Relaxed structures from a DFT study of In on Ga's site at the Ga core of the 30° Shockley partial in GaP (F-43m)

They can include metastable forms and reference structures, such as a clean host or a free molecule. Learned potentials proposed many of the starting structures, and made any amorphous part.

The defect in the dipole's cell (Ga287InP288, charge +1, net moment 1 μB), relaxed in r2SCAN:
576
Lattice="20.6184 -18.908 0.9328 19.5518 18.908 -0.8187 0 0 15.4207" pbc="T T T"
P 12.015 9.041 -0.345
Ga 27.618 9.832 -0.274
P 16.533 5.894 -0.176
Ga 25.435 6.677 -0.194
P 18.739 9.033 -0.157
P 25.409 9.032 -0.199
Ga 14.265 9.805 -0.219
Ga 20.966 9.816 -0.151
P 14.295 12.167 -0.191
P 21.068 2.743 -0.065
Ga 16.597 3.538 -0.111
Ga 23.281 3.533 -0.089
P 23.22 5.89 -0.143
Ga 18.763 6.674 -0.143
P 20.969 12.176 -0.118
Ga 16.533 12.964 -0.125
Ga 23.189 12.96 -0.144
P 23.213 15.319 -0.073
Ga 21.179 0.386 0.049
P 16.617 15.328 -0.028
Ga 18.852 16.133 -0.01
P 12.471 -0.442 0.141
Ga 14.626 0.397 0.053
Ga 25.814 -2.75 0.24
Ga 12.493 -2.808 0.277
P 28.167 -6.673 0.387
P 30.427 -3.45 0.383
Ga 10.315 -6.057 0.451
Ga 30.407 -5.845 0.479
P 10.346 -3.743 0.457
P 8.069 -6.736 0.572
Ga 5.864 -2.789 0.688
Ga 32.701 -2.734 0.844
P 5.907 -0.412 0.824
Ga 3.759 0.425 0.929
P 39.649 -0.405 1.064
Ga 37.45 0.404 1.12
P 32.913 -0.37 1.207
P 4.06 2.773 1.155
Ga 6.33 3.542 1.219
P 6.385 5.904 1.319
Ga 33.193 3.64 1.442
P 33.204 5.977 1.479
Ga 8.639 6.659 1.5
P 9.214 -0.602 1.616
P 10.985 2.696 1.625
P 30.973 2.92 1.624
Ga 28.753 6.739 1.615
P 28.742 9.081 1.635
Ga 10.894 9.852 1.557
Ga 13.213 3.529 1.732
P 13.161 5.89 1.658
P 26.555 5.909 1.727
Ga 15.402 6.669 1.74
P 15.39 9.029 1.72
Ga 24.298 9.814 1.737
P 17.723 2.745 1.84
P 24.399 2.749 1.844
Ga 26.599 3.552 1.777
P 19.883 5.888 1.792
Ga 22.104 6.673 1.784
P 22.078 9.03 1.773
Ga 17.624 9.816 1.77
P 17.641 12.178 1.804
P 24.295 12.17 1.765
Ga 19.871 12.967 1.821
P 28.921 -0.391 1.945
Ga 24.532 0.393 1.945
Ga 19.945 3.531 1.851
P 19.93 15.329 1.907
Ga 22.154 16.131 1.886
P 15.649 -0.4 2.033
P 22.323 -0.403 1.978
Ga 11.305 0.373 1.995
Ga 17.86 0.391 1.992
Ga 30.978 0.644 2.034
P 18.019 -16.136 2.12
Ga 20.244 -15.339 2.089
P 20.229 -3.542 2.11
Ga 15.775 -2.757 2.133
Ga 22.45 -2.759 2.114
P 20.3 -12.979 2.165
Ga 15.874 -12.168 2.222
Ga 22.532 -12.194 2.175
P 15.87 -9.817 2.246
P 22.552 -9.832 2.203
Ga 24.787 -9.052 2.246
Ga 18.092 -9.038 2.204
P 18.067 -6.681 2.188
P 24.779 -6.687 2.221
Ga 20.29 -5.9 2.173
P 13.571 -3.56 2.222
P 26.978 -3.533 2.201
Ga 13.611 -5.918 2.263
Ga 27.016 -5.901 2.289
Ga 9.191 -2.889 2.308
Ga 29.218 -2.734 2.251
P 29.279 -9.867 2.392
Ga 11.417 -9.069 2.372
P 11.403 -6.721 2.4
P 31.533 -6.672 2.441
Ga 6.956 -5.959 2.512
Ga 33.788 -5.927 2.65
P 6.976 -3.608 2.562
Ga 7.215 0.391 2.631
P 33.844 -3.558 2.746
Ga 36.111 -2.78 2.827
P 2.735 -0.408 2.863
Ga 0.54 0.406 2.92
P 36.331 -0.415 3.027
Ga 34.154 0.398 3.109
P 7.5 2.71 3.134
P 34.26 2.774 3.325
Ga 32.097 6.734 3.427
Ga 9.779 3.443 3.478
P 9.774 5.834 3.459
P 29.858 6.023 3.542
P 12.015 9.039 3.511
Ga 29.857 3.704 3.551
Ga 12.013 6.659 3.561
Ga 14.259 9.819 3.631
Ga 27.629 9.839 3.579
P 14.349 2.74 3.702
P 27.709 2.772 3.706
Ga 16.588 3.524 3.749
P 16.53 5.882 3.681
P 23.225 5.893 3.711
Ga 18.761 6.669 3.713
Ga 25.439 6.688 3.66
P 18.743 9.03 3.698
P 25.414 9.043 3.655
Ga 20.97 9.817 3.705
P 14.281 12.188 3.656
P 20.983 12.179 3.736
Ga 16.524 12.967 3.731
Ga 23.207 12.969 3.71
P 21.071 2.745 3.788
Ga 23.281 3.536 3.765
P 16.582 15.331 3.82
P 23.265 15.334 3.78
Ga 18.822 16.13 3.841
P 19.002 -0.402 3.912
P 25.607 -0.406 3.911
Ga 14.474 0.391 3.932
Ga 21.206 0.389 3.894
Ga 27.786 0.404 3.853
P 21.336 -16.136 4.012
Ga 23.575 -15.339 4.023
Ga 19.109 -2.758 4.026
P 12.231 -0.418 4.039
Ga 16.924 -15.336 4.065
P 16.966 -12.975 4.134
P 23.642 -12.979 4.106
Ga 19.19 -12.189 4.1
P 19.2 -9.828 4.128
Ga 21.429 -9.046 4.127
P 21.411 -6.686 4.109
Ga 16.952 -5.904 4.117
Ga 23.642 -5.908 4.133
P 16.897 -3.547 4.057
P 23.587 -3.548 4.061
Ga 12.439 -2.771 4.138
Ga 25.816 -2.76 4.095
Ga 25.884 -12.201 4.17
P 25.915 -9.834 4.188
Ga 14.759 -9.046 4.185
P 14.737 -6.693 4.176
P 28.168 -6.673 4.243
P 30.434 -3.464 4.245
P 12.544 -9.836 4.269
Ga 28.158 -9.053 4.293
Ga 10.259 -5.899 4.315
Ga 30.411 -5.856 4.335
P 10.221 -3.509 4.327
P 8.06 -6.717 4.427
Ga 5.941 -2.789 4.538
P 6.188 -0.422 4.633
Ga 32.717 -2.759 4.654
Ga 3.943 0.398 4.751
P 39.577 -0.407 4.931
Ga 30.965 0.638 4.936
P 33.017 -0.41 5.021
Ga 37.379 0.404 4.999
P 4.092 2.76 5.001
Ga 6.349 3.531 5.06
P 6.394 5.897 5.163
Ga 33.199 3.624 5.275
P 33.206 5.966 5.334
Ga 8.644 6.659 5.348
P 30.983 2.901 5.429
Ga 10.894 9.852 5.413
P 10.943 2.671 5.505
P 13.15 5.872 5.517
Ga 28.747 6.742 5.494
P 28.74 9.083 5.495
Ga 13.193 3.504 5.598
Ga 26.588 3.557 5.627
P 19.885 5.888 5.648
P 26.549 5.913 5.583
Ga 15.395 6.659 5.591
Ga 22.106 6.671 5.639
P 15.387 9.021 5.563
P 22.077 9.028 5.63
Ga 17.622 9.811 5.621
Ga 24.296 9.809 5.594
P 24.289 12.164 5.627
P 17.728 2.745 5.694
P 24.39 2.749 5.7
Ga 19.948 3.531 5.705
P 17.643 12.174 5.65
Ga 19.874 12.966 5.67
P 19.935 15.329 5.741
Ga 22.16 16.136 5.721
P 15.671 -0.405 5.831
P 22.298 -0.406 5.845
P 29.018 -0.363 5.759
Ga 17.875 0.391 5.814
Ga 24.496 0.391 5.824
Ga 20.23 -15.338 5.948
P 18.001 -16.137 5.981
P 20.293 -12.978 6.021
Ga 22.525 -12.189 6.032
P 18.063 -6.684 6.048
Ga 20.286 -5.903 6.03
P 13.574 -3.565 6.044
P 20.224 -3.545 5.967
Ga 15.778 -2.762 5.973
Ga 22.444 -2.763 5.967
Ga 11.176 0.364 6.045
Ga 15.872 -12.173 6.077
P 15.868 -9.82 6.105
P 22.55 -9.828 6.058
Ga 18.09 -9.041 6.061
Ga 24.787 -9.049 6.104
P 24.782 -6.684 6.076
Ga 13.616 -5.922 6.103
Ga 27.02 -5.894 6.145
P 26.986 -3.525 6.055
Ga 29.228 -2.713 6.099
P 29.28 -9.868 6.245
Ga 11.416 -9.071 6.195
P 11.406 -6.725 6.191
P 31.531 -6.673 6.3
Ga 6.95 -5.97 6.38
Ga 9.159 -2.887 6.378
Ga 33.781 -5.916 6.507
P 6.952 -3.624 6.457
P 33.826 -3.544 6.587
P 2.764 -0.401 6.65
Ga 36.091 -2.767 6.685
Ga 0.561 0.406 6.722
Ga 7.084 0.408 6.685
P 36.242 -0.398 6.909
Ga 34.033 0.436 7.039
P 7.462 2.737 7.012
P 9.157 -0.596 7.063
P 34.231 2.795 7.192
Ga 9.756 3.462 7.347
P 9.765 5.844 7.317
Ga 32.086 6.739 7.281
Ga 29.873 3.606 7.408
P 29.87 5.959 7.388
Ga 12.009 6.661 7.416
P 12.016 9.039 7.365
Ga 27.618 9.833 7.436
P 16.534 5.894 7.536
Ga 25.433 6.678 7.521
P 25.409 9.032 7.513
Ga 14.265 9.806 7.476
P 14.295 12.168 7.49
P 14.373 2.741 7.556
P 21.067 2.742 7.647
P 27.697 2.778 7.551
Ga 16.598 3.538 7.601
Ga 23.279 3.532 7.625
P 23.219 5.889 7.569
Ga 18.764 6.674 7.568
P 18.739 9.033 7.554
Ga 20.966 9.815 7.561
P 20.969 12.175 7.593
Ga 16.533 12.966 7.577
Ga 23.19 12.96 7.567
P 16.612 15.331 7.65
P 23.214 15.319 7.638
P 25.648 -0.397 7.739
Ga 27.848 0.43 7.663
Ga 18.848 16.133 7.683
P 18.965 -0.401 7.775
Ga 14.627 0.397 7.764
Ga 21.177 0.385 7.759
P 21.343 -16.138 7.856
Ga 16.907 -15.338 7.926
Ga 23.583 -15.343 7.866
P 16.882 -3.542 7.914
P 23.58 -3.547 7.909
Ga 19.099 -2.757 7.883
Ga 25.802 -2.754 7.937
P 12.472 -0.442 7.852
P 16.96 -12.977 7.991
P 23.644 -12.983 7.952
Ga 19.185 -12.191 7.958
Ga 25.889 -12.212 8.018
P 19.2 -9.831 7.984
P 25.915 -9.842 8.04
Ga 14.748 -9.043 8.041
Ga 21.428 -9.048 7.983
P 14.722 -6.687 8.033
P 21.411 -6.688 7.963
Ga 16.941 -5.901 7.973
Ga 23.641 -5.908 7.986
Ga 12.493 -2.807 7.989
P 12.525 -9.817 8.123
Ga 28.158 -9.057 8.147
P 28.165 -6.676 8.099
P 30.421 -3.458 8.101
Ga 10.315 -6.057 8.163
Ga 30.405 -5.849 8.19
P 10.347 -3.743 8.168
P 8.069 -6.736 8.282
Ga 5.865 -2.79 8.399
Ga 32.697 -2.707 8.501
P 5.907 -0.413 8.534
Ga 3.759 0.424 8.638
P 39.632 -0.404 8.762
Ga 37.427 0.401 8.82
P 32.863 -0.358 8.937
P 4.06 2.772 8.866
Ga 6.329 3.541 8.93
P 6.384 5.902 9.029
Ga 33.159 3.623 9.149
P 33.198 5.966 9.186
Ga 8.638 6.657 9.21
P 9.214 -0.602 9.328
P 10.986 2.696 9.336
P 30.952 2.885 9.326
Ga 28.752 6.739 9.325
P 28.742 9.081 9.342
Ga 10.893 9.851 9.267
Ga 13.213 3.529 9.444
P 13.162 5.891 9.369
P 26.556 5.905 9.438
Ga 15.401 6.675 9.448
P 15.386 9.037 9.424
Ga 24.298 9.813 9.449
Ga 26.604 3.546 9.5
P 19.883 5.888 9.504
Ga 22.106 6.672 9.497
P 22.078 9.03 9.485
Ga 17.621 9.82 9.478
P 17.636 12.183 9.511
P 24.294 12.17 9.477
Ga 19.868 12.97 9.53
P 28.882 -0.394 9.61
P 17.724 2.746 9.553
P 24.401 2.747 9.556
Ga 19.946 3.53 9.564
P 19.92 15.332 9.609
Ga 22.147 16.131 9.593
P 15.652 -0.4 9.745
P 22.319 -0.405 9.689
Ga 11.306 0.373 9.706
Ga 17.863 0.392 9.704
Ga 24.526 0.389 9.66
P 18.011 -16.14 9.828
Ga 20.236 -15.343 9.797
P 20.229 -3.544 9.818
Ga 15.778 -2.757 9.844
Ga 22.45 -2.762 9.821
P 20.295 -12.982 9.874
Ga 15.865 -12.174 9.932
Ga 22.527 -12.199 9.885
P 22.546 -9.837 9.913
Ga 18.089 -9.041 9.913
P 18.065 -6.684 9.898
P 24.768 -6.697 9.929
Ga 20.288 -5.902 9.883
P 13.573 -3.56 9.933
P 26.935 -3.548 9.898
Ga 29.15 -2.725 9.923
P 15.867 -9.821 9.955
Ga 24.781 -9.059 9.956
Ga 13.612 -5.918 9.974
Ga 27.002 -5.911 9.996
Ga 9.191 -2.889 10.019
Ga 30.937 0.624 9.957
P 29.277 -9.871 10.102
Ga 11.417 -9.069 10.083
P 11.404 -6.722 10.11
P 31.533 -6.676 10.15
Ga 6.956 -5.96 10.223
Ga 33.798 -5.946 10.334
P 6.975 -3.609 10.274
P 33.897 -3.598 10.331
Ga 7.214 0.39 10.341
Ga 36.129 -2.78 10.514
P 2.729 -0.408 10.569
Ga 0.531 0.404 10.622
P 36.336 -0.417 10.734
Ga 34.159 0.4 10.821
P 7.499 2.709 10.845
P 34.256 2.782 11.025
Ga 32.096 6.732 11.136
Ga 9.779 3.443 11.188
P 9.774 5.833 11.169
P 29.856 6.03 11.25
P 12.015 9.041 11.221
Ga 29.877 3.712 11.258
Ga 12.012 6.661 11.271
Ga 14.258 9.824 11.341
Ga 27.63 9.837 11.29
P 14.35 2.741 11.413
P 27.726 2.759 11.414
P 16.528 5.887 11.391
P 23.228 5.891 11.423
Ga 18.759 6.672 11.424
Ga 25.443 6.685 11.372
P 18.74 9.033 11.408
P 25.416 9.041 11.366
Ga 20.968 9.819 11.415
P 14.279 12.193 11.364
P 20.979 12.182 11.446
Ga 16.522 12.971 11.441
Ga 23.204 12.97 11.42
P 21.075 2.744 11.501
Ga 16.587 3.528 11.46
Ga 23.287 3.533 11.478
P 16.576 15.334 11.529
P 23.258 15.335 11.49
Ga 18.816 16.131 11.549
P 19.006 -0.401 11.625
P 25.606 -0.406 11.624
Ga 14.475 0.391 11.643
Ga 21.212 0.388 11.61
Ga 27.798 0.378 11.555
P 21.331 -16.138 11.719
Ga 23.571 -15.343 11.732
Ga 19.113 -2.758 11.738
P 12.231 -0.418 11.75
Ga 16.913 -15.331 11.772
P 16.966 -12.971 11.843
P 23.638 -12.983 11.816
Ga 19.189 -12.188 11.81
P 19.199 -9.828 11.838
Ga 21.427 -9.047 11.837
P 21.408 -6.688 11.819
Ga 16.954 -5.903 11.827
Ga 23.639 -5.91 11.844
P 23.579 -3.551 11.772
P 16.901 -3.547 11.768
Ga 12.44 -2.771 11.848
Ga 25.804 -2.758 11.805
Ga 25.88 -12.208 11.88
P 25.906 -9.843 11.897
Ga 14.76 -9.045 11.895
P 14.738 -6.693 11.886
P 30.293 -3.497 11.918
P 12.546 -9.837 11.978
Ga 28.148 -9.066 12.003
P 28.148 -6.693 11.951
Ga 10.26 -5.899 12.026
Ga 30.381 -5.873 12.034
P 10.222 -3.509 12.038
P 8.061 -6.718 12.138
Ga 5.936 -2.79 12.248
P 6.185 -0.422 12.343
In 32.694 -2.739 12.369
Ga 31 0.66 12.449
Ga 3.938 0.397 12.46
P 39.582 -0.407 12.64
Ga 37.388 0.405 12.706
P 4.09 2.759 12.71
P 33.079 -0.282 12.799
Ga 6.347 3.53 12.77
P 6.394 5.897 12.873
Ga 33.19 3.623 12.983
P 33.211 5.968 13.043
P 30.984 2.9 13.139
Ga 8.644 6.658 13.059
Ga 10.894 9.857 13.121
P 10.943 2.672 13.215
P 13.15 5.874 13.228
Ga 28.752 6.742 13.203
P 28.742 9.083 13.208
Ga 13.193 3.505 13.308
Ga 26.604 3.549 13.328
P 26.555 5.908 13.294
Ga 15.393 6.665 13.302
Ga 22.106 6.672 13.348
P 15.383 9.029 13.278
P 22.077 9.029 13.338
Ga 17.62 9.815 13.332
Ga 24.296 9.81 13.303
P 24.288 12.165 13.337
P 17.728 2.746 13.403
P 24.401 2.747 13.413
Ga 19.949 3.531 13.415
P 19.885 5.889 13.357
P 17.639 12.178 13.363
Ga 19.87 12.969 13.381
Ga 22.153 16.136 13.433
P 15.672 -0.405 13.541
P 29.072 -0.34 13.457
Ga 17.876 0.392 13.524
Ga 24.514 0.39 13.541
P 19.926 15.332 13.455
P 22.31 -0.405 13.564
P 17.999 -16.134 13.687
Ga 20.227 -15.338 13.656
P 20.293 -12.978 13.731
Ga 22.524 -12.189 13.742
Ga 20.289 -5.901 13.742
P 20.228 -3.544 13.681
Ga 15.779 -2.762 13.683
Ga 22.449 -2.761 13.683
Ga 15.874 -12.169 13.786
P 15.871 -9.816 13.816
P 22.548 -9.828 13.769
Ga 18.092 -9.038 13.772
Ga 24.785 -9.05 13.814
P 18.066 -6.681 13.759
P 24.779 -6.685 13.787
Ga 13.617 -5.922 13.813
P 13.575 -3.565 13.754
P 26.966 -3.524 13.771
Ga 29.191 -2.685 13.803
Ga 11.175 0.364 13.755
Ga 11.418 -9.072 13.905
P 11.407 -6.726 13.901
Ga 27.016 -5.894 13.854
P 29.28 -9.869 13.954
P 31.529 -6.666 14.005
Ga 6.95 -5.971 14.09
Ga 9.158 -2.887 14.087
Ga 33.793 -5.938 14.238
P 6.95 -3.624 14.166
P 33.897 -3.586 14.418
Ga 36.126 -2.768 14.424
P 2.764 -0.401 14.361
Ga 0.562 0.406 14.434
Ga 7.082 0.408 14.395
P 36.288 -0.398 14.637
P 7.461 2.737 14.722
P 9.155 -0.595 14.772
Ga 34.106 0.474 14.755
P 34.251 2.823 14.907
P 9.765 5.845 15.027
Ga 32.092 6.741 14.986
Ga 9.756 3.463 15.058
Ga 29.885 3.612 15.089
P 29.876 5.964 15.105
Ga 12.008 6.663 15.126
P 14.372 2.741 15.266
P 27.712 2.78 15.266
Ga 27.896 0.433 15.35
P 18.966 -0.4 15.486
P 25.684 -0.392 15.463
P 21.342 -16.136 15.566
Ga 16.923 -15.324 15.638
Ga 23.582 -15.342 15.576
P 16.883 -3.541 15.625
P 23.588 -3.542 15.63
Ga 19.099 -2.756 15.594
P 16.969 -12.966 15.701
P 23.645 -12.981 15.663
Ga 19.193 -12.184 15.668
Ga 25.89 -12.21 15.728
P 19.205 -9.825 15.695
Ga 21.432 -9.044 15.694
P 14.723 -6.685 15.744
P 21.415 -6.684 15.675
Ga 16.942 -5.9 15.684
Ga 23.646 -5.903 15.699
P 12.527 -9.815 15.834
P 25.916 -9.84 15.751
Ga 14.75 -9.041 15.751
Ga 28.159 -9.055 15.857
